We ran DFT (r2SCAN) on Sr8Co3N8 in C2/m and found that its nearest neighbours (Co–N) is 1.77 Å and its nearest neighbours (Sr–N) is 2.53 Å.
We ran DFT (r2SCAN) on In5Pd2Sc4 in P2/m and found that its nearest neighbours (Sc–Pd) is 2.72 Å, its nearest neighbours (Pd–In) is 2.83 Å and its nearest neighbours (In–In) is 3.00 Å.